Calculated properties

1. monoclinic In₂TlCsI₄ (P2/m, #10): DFT-PBEsol calculated minimum direct band gap 1.845 eV
2. trigonal Cd₆SSeTe₄ (P3m1, #156): BEEF-vdW calculated minimum direct band gap 0.317 eV